{"formula": "clean GaAs(110)", "case": "surface As atom (bonded to 3 Ga, and to In of the adsorbate; 0.2 Å below the adsorbate-free surface's top heavy atom) beside reacted InMe3 (split into C2H6In (on As) and CH3 (on Ga)), 0.74 nm⁻² coverage", "xc": "r2SCAN+rVV10", "remark": "other products may be lower", "shortest bond length As-Ga [Å]": 2.42, "longest bond length As-Ga [Å]": 2.55, "bond length As-In (to the adsorbate) [Å]": 2.64}